First-principles data

* molybdenum diselenide (MoSe₂) [No. 58]: PET-MAD-S 1.6 (machine-learned potential) average volume per atom 20 Å^3/atom
* LiCu₂VS₃Se [No. 8]: HSE06 hybrid DFT heat of formation -0.9 eV per atom